hexagonal ordered Sc0.5Al0.5ZrN(10-12) surface [No. 194] by r²SCAN -> workfunction 3.42 eV
tetragonal ZnGeMoO6 [No. 113] by HSE06 -> computed minimum direct band gap 5.08 eV, computed fundamental gap including spin–orbit effects 4.99 eV, mass density 4.30 g/cc, E_compound − E_competing phases 154 meV/atom
orthorhombic Pd5Ga2Ge [No. 55] by r²SCAN -> mass density 10.42 g/cc, E_compound − E_competing phases 44 meV/atom, cohesive energy 4.31 eV per atom, density of states at the Fermi level 0.38 per eV per atom
rhombohedral ThMo6S8(11-20) surface [No. 148] by RPBE -> H adsorption energy (RPBE) 0.57 eV
Al2Ge2Te5 [P-3m1] by r2SCAN+D4 -> ΔEf -0.27 eV per atom
orthorhombic Hf2TiTa2OsAu2 [No. 51] by PBEsol -> bulk modulus B0 190 GPa
triclinic Ti8Si16O47S [No. 1] by r2SCANh -> computed bandgap energy 3.34 eV
tetragonal Ag8PbMg16CdGa6S32 [No. 111], carriers: electrons by HSE06 -> me* (HSE06, lightest direction) 1.61 m_0, largest principal electron effective mass (HSE06) 1.94 m_0, assured m*_DOS,e (HSE06) 1.05 m_0, HSE06 conduction-band complexity factor 0.6, assured HSE06 conduction-band complexity factor 0.4, minimum same-k energy spacing from the lowest conduction band to the next near the conduction band minimum in HSE06 1.42 eV
trigonal BaSi2 [P-3m1], face: (0 0 1) by r2SCAN+rVV10 -> area fraction of {0001} facets in the Wulff shape 0.0 %
hexagonal NaMg2Hf2Ta [No. 187] by r²SCAN -> ΔEf 0.16 eV per atom
rhombohedral Be3B2O3N2 [No. 160], Li substitutional on Be (Li_Be) by the study of a defect (r2SCAN, against HSE06's band edges) -> E_form (mid-gap Fermi level, growth conditions favoring the defect) -1.28 eV
hexagonal ScHf(11-22) surface [No. 187] by r²SCAN -> workfunction 3.36 eV
tetragonal K3Ta4N8 [No. 81] by r²SCAN -> V/N 20.0 Å³ per atom
tetragonal VFe3B4 [No. 115] by r²SCAN -> ΔEf -0.42 eV per atom
monoclinic ZnTiN2 [No. 6] by r2SCAN+rVV10 -> mass density 4.91 g/cc, E_compound − E_competing phases 49 meV/atom, cohesive energy 5.10 eV per atom
cubic MnSc2O4(100) surface [No. 227], another cut of the same face by r2SCAN+U (remark: may be polar) -> surface energy γ 1.69 J/m^2